- CH2C(O)CHC(C)O(a) → CH2C(CH)O(a) + CCO(a) on the ruthenium (0001) surface: rev-vdW-DF2 (remark: this method missed its lab check) activation barrier from the adsorbed reactant 0.92 eV
- CHCCC(a) → CHC(a) + C2(a) on the molybdenum (110) surface: optB88-vdW//rev-vdW-DF2 (remark: the same calculation in rev-vdW-DF2 missed its lab check) activation barrier from the adsorbed reactant 0.56 eV